{"formula": "Sr₆GaRu₂O₁₂", "sg": "C2/m", "xc": "r2SCAN", "states at the Fermi level [per eV per atom]": 0.25}
{"formula": "Cs₃Rb₂ReO₆", "sg": "C2/m", "xc": "HSE06", "theoretical band gap [eV]": 3.59}